| formula | system | method | remark | ¹⁷O quadrupolar coupling constant C_Q [MHz] | η (EFG) |
|---|---|---|---|---|---|
| amorphous mixed oxide of indium, gallium and zinc in the atomic proportions 3:2:1 | O atom (bonded to 3 In and 1 Ga; 3.86 Å from the defect) at interstitial H (charge -1; as H on metal; nearest metals Ga at 1.8 Å, In at 2.0 Å, Zn at 2.4 Å, In at 2.5 Å and Ga at 2.8 Å) | r2SCAN | such values missed their lab check; a learned potential made the glass; usually not the lowest form at this charge; includes a lasting rearrangement of the glass | 1.87 | 0.22 |